Q: What does r2SCAN+rVV10 give for Bi incorporated on the La sublattice in a sheet of LaFI2 (substituted fraction x = 1/9)?
A: The electron affinity (EA) is 3.67 eV.

Q: What does DFT-LDA give for a (001) film of MgAs2 (slab thickness of about 8 Å)?
A: The electron affinity (EA) is 3.85 eV.

Task: estimate the N12 result for a sheet of ZrS2 (R-3m) (1 layer).
Answer: electron affinity (EA) 5.08 eV

Task: estimate the MS0 result for HgGaSbTe(11-20) surface (R3m, #160) (4.4-Å-thick slab).
Answer: electron affinity (EA) 3.91 eV

Q: What does MS-B86bl give for the (11-20) surface of InAl2PSb2 (P3m1) (4.3 Å film)?
A: The electron affinity (EA) is 3.49 eV.

Task: estimate the r2SCAN+D3(BJ)-ATM result for a sheet of Y2CBr2 (R-3m, #166) (layer number N = 1).
Answer: electron affinity (EA) 4.67 eV

Task: estimate the vdW-DF3-opt2 result for α-CaF2(311) surface (21.2-Å-thick slab).
Answer: electron affinity (EA) 2.02 eV

Task: estimate the DFT (r2SCAN) result for the (010) surface of B5P2AsSb2 (Imm2) (6.8 Å film).
Answer: electron affinity (EA) 4.69 eV

Q: What does hybrid DFT (HSE06) give for the (100) surface of KAg2SbSe4 (I-42m) (10.5 Å film)?
A: The electron affinity (EA) is 3.90 eV.

Task: estimate the DFT (PBEsol) result for Sn2NiF6(10-10) surface (P-3, #147) (15.2-Å-thick slab).
Answer: electron affinity (EA) 4.53 eV

Q: What does DFT (PBEsol) give for a (110) film of ZrO2 (slab thickness of about 7 Å)?
A: The electron affinity (EA) is 2.66 eV.

Task: estimate the mBEEF result for the (11-20) surface of Cd4ZnSSe4 (R3m) (8.4 Å film).
Answer: electron affinity (EA) 4.20 eV